First-principles data

## Rb2BaPa2O7 (space group I4/mmm)
DFT-r2SCAN results
energy of formation: -3.3 eV/atom

## Rb2NaNiF6 (space group I4/mmm, #139)
r²SCAN+U results
energy of formation: -2.7 eV/atom

## α-tungsten hexachloride
r²SCAN+rVV10 results
energy of formation: -1.1 eV/atom
measured: formation enthalpy = -602.5 kJ/mol (298 K)

## YCr2O6 (space group P-31m, #162)
r²SCAN+U results
energy of formation: -2.5 eV/atom

## palmierite (potassium lead sulfate)
DFT-r2SCAN results
energy of formation: -1.9 eV/atom

## rock-salt magnesium oxide
r²SCAN+rVV10 results
energy of formation: -3.0 eV/atom
measured: formation enthalpy = -601.7 kJ/mol (NaCl type, 298 K)

## Sr4CrRuTc2O12 (space group P4/m, #83)
r²SCAN+U results
energy of formation: -2.5 eV/atom

## Sr2InWO6 (space group P21/c, #14)
r²SCAN+U results
energy of formation: -2.6 eV/atom

## Na2TiTeO6 (space group R-3, #148)
DFT-r2SCAN results
energy of formation: -2.1 eV/atom

## NdZn4SbAs3 (space group R3m, #160)
DFT-r2SCAN results
energy of formation: -0.5 eV/atom

## LiMnF4 (space group P21/c, #14)
r²SCAN+rVV10 results
energy of formation: -3.0 eV/atom

## NaTaH6 (space group P4/nbm, #125)
DFT-PBE results
energy of formation: -0.1 eV/atom

## Ag3BO3 (silver orthoborate) (space group R32, #155)
r²SCAN+rVV10 results
energy of formation: -1.0 eV/atom

## K2H2S3O11 (space group C2, #5)
r²SCAN+rVV10 results
energy of formation: -1.6 eV/atom

## Li4FeCl6F (space group F-43m, #216)
r²SCAN+U results
energy of formation: -1.9 eV/atom

## UAsN (space group P4/nmm)
r²SCAN+rVV10 results
energy of formation: -1.3 eV/atom